First-principles data

CaCdO₂ (#123) by HSE12 (remark: without LO-TO splitting) -> highest phonon wavenumber at q = 0 (without LO–TO splitting) 421 cm-1
Sc₂O₂Se (#164) by PET-MAD-S 1.6 (machine-learned potential) -> softest optical mode frequency at q = 0 (negative if unstable) 140.2 cm-1, lattice thermal conductivity at 300 K, averaged over x, y and z 11.06 W/(m K), lattice thermal conductivity κ⊥ (normal to c) at 300 K 11.63 W/(m K), κph ∥ c at 300 K 9.922 W/(m K), average lattice thermal conductivity of the isotopically pure crystal at 300 K 11.43 W/(m K)